## scandium orthotantalate (ScTaO4) [P21, No. 4], shear strain of +3% between the [100] and [010] directions
r²SCAN results
average nearest-neighbor distance: 2.014 Å
min. O–1NN distance: 1.933 Å
maximum distance from O to its first-shell neighbors: 2.322 Å

## HfTe2 [I-42d], on the lattice of GeTe2
GGA-PBEsol results
average nearest-neighbor distance: 2.697 Å
mean distance d_avg of the 4 nearest atoms from the Hf site: 2.697 Å

## B6P5As [Cm, No. 8], shear strain of +3.38% between the [001] and [010] directions
r²SCAN results
average nearest-neighbor distance: 1.957 Å
min. B–1NN distance: 1.936 Å
maximum distance from B to its first-shell neighbors: 2.055 Å

## In2Sb2Se3Te3 [P2/m], on the lattice of Bi2Sb2Se3Te3
r2SCAN+D3(BJ) results
average nearest-neighbor distance: 2.859 Å
mean distance d_avg of the 6 nearest atoms from the In site: 2.989 Å

## AlCo3Rh3Ta [Amm2, No. 38], shear strain of +2.25% between the [001] and [010] directions
r²SCAN results
average nearest-neighbor distance: 2.547 Å
min. Al–1NN distance: 2.542 Å
maximum distance from Al to its first-shell neighbors: 2.768 Å

## Sn2As2Se5 [P-3m1, No. 164], shear strain of +4.5% between the [1-100] and [0001] directions
HSE06+D3 results
average nearest-neighbor distance: 2.716 Å
min. Sn–1NN distance: 2.897 Å
maximum distance from Sn to its first-shell neighbors: 2.959 Å

## InAlGa4N6 [Cmmm, No. 65], +1.6% [001] uniaxial strain, lateral dimensions fixed
HSE06 results
average nearest-neighbor distance: 2.072 Å
min. Ga–1NN distance: 1.996 Å
maximum distance from Ga to its first-shell neighbors: 2.178 Å

## ZnSc2O [R-3m], on the lattice of MgSc2O
r²SCAN results
average nearest-neighbor distance: 2.493 Å
mean distance d_avg of the 12 nearest atoms from the Zn site: 3.173 Å

## Cr6RuPd [Pm-3]
r²SCAN results
remark: doubtful
average nearest-neighbor distance: 2.247 Å

## InSiTe3, nanosheet, isotropic in-plane strain of -3%
HSE06 results
average nearest-neighbor distance: 2.542 Å
out-of-plane distance between the outermost atoms: 3.849 Å
min. Te–1NN distance: 2.480 Å
maximum distance from Te to its first-shell neighbors: 2.480 Å

## Hf3S5Se [Cm, No. 8], shear strain of +2.25% between the [010] and [100] directions
HSE06+D3 results
average nearest-neighbor distance: 2.536 Å
min. Hf–1NN distance: 2.517 Å
maximum distance from Hf to its first-shell neighbors: 2.663 Å

## InSb [Cmcm], +1.5% shear strain between [010] and [100]
r²SCAN results
average nearest-neighbor distance: 2.967 Å
min. Sb–1NN distance: 2.856 Å
maximum distance from Sb to its first-shell neighbors: 4.059 Å

## Ti3HfSe8 [C2/m, No. 12], under biaxial strain of +1.5% in the (001) plane, other dimensions fixed
r²SCAN results
average nearest-neighbor distance: 2.535 Å
min. Se–1NN distance: 2.524 Å
maximum distance from Se to its first-shell neighbors: 2.707 Å

## CuAu3 [Pmmn, No. 59]
r²SCAN results
average nearest-neighbor distance: 2.785 Å
a: 4.675 Å
b: 5.581 Å
lattice parameter c: 4.961 Å
mean distance d_avg of the 12 nearest atoms from the Cu site: 2.833 Å

## Cr3Sr4O10 [I4/mmm, No. 139], under biaxial strain of +1.6% in the (001) plane, other dimensions fixed
r²SCAN results
remark: not the ground state
average nearest-neighbor distance: 2.081 Å
min. O–1NN distance: 1.852 Å
maximum distance from O to its first-shell neighbors: 1.971 Å

## Au3LuAs2 [C2/m, No. 12], cell parameters taken from LaAu3As2
GGA-PBEsol results
average nearest-neighbor distance: 2.577 Å
mean distance d_avg of the 12 nearest atoms from the Lu site: 3.210 Å

## FeCu5 [Cmmm, No. 65]
r²SCAN results
average nearest-neighbor distance: 2.526 Å
lattice parameter c: 3.543 Å

## ZnMgSSe [Pm, No. 6], under biaxial strain of +1.6% in the (001) plane, other dimensions fixed
GGA-PBEsol results
average nearest-neighbor distance: 2.417 Å
min. Mg–1NN distance: 2.454 Å
maximum distance from Mg to its first-shell neighbors: 2.578 Å

## Mo4Ru6CoNi [Cm], +1.5% uniaxial strain along [001], other dimensions held
r²SCAN results
average nearest-neighbor distance: 2.625 Å
min. Ru–1NN distance: 2.548 Å
maximum distance from Ru to its first-shell neighbors: 2.762 Å

## PbSnSi4CGe5 [R3, No. 146], under biaxial strain of +2.4% in the (0001) plane, other dimensions fixed
r²SCAN results
average nearest-neighbor distance: 2.295 Å
min. Sn–1NN distance: 2.374 Å
maximum distance from Sn to its first-shell neighbors: 2.612 Å

## Al2Ga3As5 [I-4m2, No. 119], under biaxial strain of +2% in the (001) plane, other dimensions fixed
r²SCAN results
average nearest-neighbor distance: 2.487 Å
min. Ga–1NN distance: 2.488 Å
maximum distance from Ga to its first-shell neighbors: 2.493 Å

## NbTiC [R3m, No. 160], cell parameters taken from HfTiC
r²SCAN results
average nearest-neighbor distance: 2.179 Å
mean distance d_avg of the 3 nearest atoms from the Nb site: 2.219 Å

## RbCsH2 [P4/mmm, No. 123], under biaxial strain of +2.4% in the (110) plane, other dimensions fixed
GGA-PBEsol results
average nearest-neighbor distance: 3.154 Å
min. Cs–1NN distance: 3.209 Å
maximum distance from Cs to its first-shell neighbors: 3.259 Å

## Cs2NaVI6 [P-3m1], +3% shear strain between [1-100] and [0001]
r²SCAN results
average nearest-neighbor distance: 3.070 Å
min. Na–1NN distance: 3.090 Å
maximum distance from Na to its first-shell neighbors: 3.113 Å